1. BaRh2Ge2 in I4/mmm: DFT-r2SCAN shear modulus 43 GPa, Young's modulus 108 GPa
2. Cu2HgSiSeS3 in Cm: r²SCAN+rVV10 shear modulus 28 GPa, Young's modulus 76 GPa
3. Ca2AlSi3 in Imm2: DFT-r2SCAN shear modulus 37 GPa, Young's modulus 93 GPa
4. Cs2TlRuF6 in Fm-3m: DFT-r2SCAN shear modulus 14 GPa, Young's modulus 38 GPa